Simulation summary

At the PBEsol level, monoclinic ordered Ta<sub>0.5</sub>Nb<sub>0.5</sub>AsSb<sub>0.5</sub>P<sub>0.5</sub> (space group Cm) shows an E<sub>mix</sub> (ref. TaNbAs<sub>2</sub>P<sub>2</sub> and TaNbAs<sub>2</sub>Sb<sub>2</sub>, both Cm) of 29.87 meV atom⁻¹.